DFT results

Calculations on the (110) surface of full-Heusler AuBa$_{2}$Sb (d$_{slab}$ = 8.6 Å) with GW (G₀W₀@PBEsol) yield a theoretical band gap of 1.12 eV.

With PBEsol, we obtain for the (0001) surface of Ta-Rh compound TaRh$_{3}$ (P6$_{3}$/mmc, hexagonal) (d$_{slab}$ = 11.0 Å) a density of states within about 0.2 eV of the Fermi level of 1.135 states/eV per atom.

With PET-OMat-S (machine-learned potential), we obtain for a Sn substitutional on Al (site 3 of 3) in gallium aluminum arsenide GaAlAs$_{2}$ (P3m1, trigonal) (on 1 of 9 sublattice sites) a substitution energy of 1.28 eV.

With r2SCAN+D3(BJ), we obtain for a neutral As vacancy defect (next to 4 Al) in Al$_{3}$As$_{3}$InSb (Pm, monoclinic) (supercell size: 32 atoms) a theoretical widest gap near the Fermi level of 0.222 eV and a theoretical gap between filled and empty levels of 0.039 eV.

With PBEsol, we obtain for the Ta-Rh-Ni compound Ta$_{2}$RhNi$_{8}$ (P-1, triclinic) a theoretical band gap of 0.00 eV.

With r²SCAN, we obtain for the (110) surface of RbAlS2 (Ama2) (10.5 Å film) a mean distance to the nearest neighbour of 2.454 Å, a distance between the film's outermost nuclei of 10.16 Å and a shortest distance between two atoms of 2.075 Å.

With HSE06, we obtain for the magnesium copper selenide MgCu$_{2}$Se$_{2}$ (R-3m, rhombohedral) a lattice constant a of 3.965 Å, a lattice constant c of 20.11 Å, a density of 5.629 g/cm³, a mean distance to the nearest neighbour of 2.503 Å and a shortest distance between two atoms of 2.456 Å.

With PBEsol, we obtain for the cadmium mercury zinc telluride CdHg$_{2}$Zn$_{2}$Te$_{5}$ (R3m, rhombohedral) (remark: doubtful: the gap is so narrow that the bands may be crossed or inverted) a theoretical smallest direct gap of 0.055 eV.

With HSE06, we obtain for a Si substitutional on Ga in yttrium cobalt gallium germanide Y$_{2}$Co$_{4}$GaGe$_{3}$ (P-4m2, tetragonal) (on 1 of 4 sublattice sites) a density of states within about 0.4 eV of the Fermi level of 0.480 states/eV per atom.

Calculations on an In substitutional on Pd (10-fold site) in As$_{4}$Hf$_{2}$Ni$_{2}$Pd$_{2}$V (Pm, monoclinic) (on 1 of 6 sublattice sites) with r²SCAN yield a density of states within about 0.4 eV of the Fermi level of 0.396 states/eV per atom, a spin polarisation near the Fermi level of 30.20 %, a net spin moment of the cell of 5.363 μB and a largest spin moment on one atom of 1.922 μB.

With HSE06, we obtain for a free-standing 2D crystal of Mo$_{2}$SeTe$_{3}$ (Cm, monoclinic) (thickness of 3 layers) a theoretical band gap of 1.02 eV.

Calculations on Cu$_{2}$O$_{2}$ScSeTeY (Imm2, orthorhombic) with RS-DDH yield a theoretical band gap of 1.51 eV.

With rVV10, we obtain for the neutral S self-interstitial in BFS (P2$_{1}$/m, monoclinic) (24-atom simulation cell, with respect to the elemental phases) a formation energy of 1.63 eV.

With optB86b-vdW, we obtain for the (100) surface of Cu2In2Sb (C2/m) (4.3 Å film) (remark: doubtful: it includes the strain energy of another functional's geometry) a surface energy of 0.68 J/m².

Calculations on the Sr-Ta-Ir compound SrTaIr (P4/nmm, tetragonal) with PET-MAD-S 1.6 (machine-learned potential) yield a bulk modulus of 56 GPa.

With r²SCAN, we obtain for the (11-20) surface of Co-Pt-Ni compound CoPt$_{2}$Ni$_{2}$ (R3m, rhombohedral) (d$_{slab}$ = 9.2 Å) a density of states within about 0.2 eV of the Fermi level of 0.917 states/eV per atom, a spin polarisation near the Fermi level of -43.76 % and a largest spin moment on one atom of 2.197 μB.

Calculations on BiCu$_{2}$K$_{4}$Sb (Amm2, orthorhombic) with PBEsol yield a hole mass (harmonic mean over directions) of 0.604 m_e, a shear modulus (Hill average) of 8.69 GPa, a Young's modulus (Hill average) of 22.59 GPa, a Poisson's ratio (Hill average) of 0.300, a longitudinal speed of sound in a polycrystal of 2.771 km/s and a transverse speed of sound in a polycrystal of 1.481 km/s.

Calculations on the Ni-Co compound NiCo$_{3}$ (Pm-3m, cubic) with EAM (force field) yield a volume of 11.1 Å³ per atom.

With HSE06, we obtain for the (001) surface of Ca-Mg-In compound Ca$_{3}$MgIn (Cmcm, orthorhombic) (d$_{slab}$ = 5.4 Å) (remark: doubtful: it includes the strain energy of another functional's geometry) a surface energy of 0.58 J/m².

Calculations on a film with its surfaces parallel to the (001) planes of Pd-Au-Ag compound Pd$_{2}$Au$_{5}$Ag$_{2}$ (about 8 Å thick, orientation given in the ordered crystal's axes, with mercury in place of the outermost gold) with PBEsol yield a mean distance to the nearest neighbour of 2.831 Å, a height between the outermost atoms of 7.257 Å and a distance from a replaced site to the nearest atom of the rest of the film of 2.832 Å.

With r²SCAN, we obtain for a Hf substitutional on Zr in PSbZr$_{2}$ (P6$_{3}$/mmc, hexagonal) (on 1 of 16 sublattice sites) a density of states within about 0.4 eV of the Fermi level of 0.288 states/eV per atom.

Calculations on the (0001) surface of gold gallium antimonide Au$_{2}$Ga$_{2}$Sb (P6$_{3}$/mmc, hexagonal) (d$_{slab}$ = 19.2 Å) with PBEsol+D3(BJ) (remark: doubtful: it includes the strain energy of another functional's geometry) yield a surface energy of 1.15 J/m².

With r²SCAN, we obtain for Ge substituting for As (site 1 of 4) in Ga7AlAs8 (Cmm2) (1 in 16) a theoretical widest gap near the Fermi level of 1.051 eV and a theoretical gap between filled and empty levels of 0.000 eV.

Calculations on a (11-20) film of NiAuSnSb (about 10 Å thick (on the ordered crystal's own axes), with In for the outermost Sn) with HSE06 yield a theoretical band gap of 0.00 eV.

Calculations on the (100) surface of hafnium copper germanide Hf$_{2}$CuGe$_{2}$ (C2/m, monoclinic) (d$_{slab}$ = 8.9 Å) with HSE06 yield a work function of 4.00 eV.

With PBEsol, we obtain for the barium aluminum oxide Ba$_{3}$Al$_{2}$O$_{6}$ (I4/mmm, tetragonal) a volume of 14.7 Å³ per atom.

With PBEsol, we obtain for the cadmium mercury zinc selenide CdHg$_{2}$Zn$_{2}$Se$_{5}$ (I-4m2, tetragonal) (remark: without LO-TO splitting) a highest zone-center phonon frequency of 211 cm⁻¹.

Calculations on the (110) surface of ScNi2Zn (P4/mmm) (4.4 Å film) with r²SCAN yield a mean distance to the nearest neighbour of 2.457 Å, a distance between the film's outermost nuclei of 2.556 Å and a shortest distance between two atoms of 2.428 Å.

Calculations on the (100) surface of La2Rh2Pd (P4/mbm) (7.4 Å film) with HSE06 yield a density of states within about 0.2 eV of the Fermi level of 0.208 states/eV per atom.

Calculations on the tungsten titanium oxide WTiO$_{4}$ (I4$_{1}$md, tetragonal) with OFR2 yield a theoretical band gap of 0.00 eV.

Calculations on a Zn substitutional on Au (site 2 of 5) in Pt-Au compound PtAu$_{15}$ (P-6m2, hexagonal) (6.67% Zn-doped) with HSE06 yield a density of states within about 0.4 eV of the Fermi level of 0.249 states/eV per atom.

With LDA, we obtain for the (100) surface of copper bismuth sulfide CuBiS$_{2}$ (Fdd2, orthorhombic) (d$_{slab}$ = 9.5 Å) (remark: doubtful: it includes the strain energy of another functional's geometry) a surface energy of 0.39 J/m².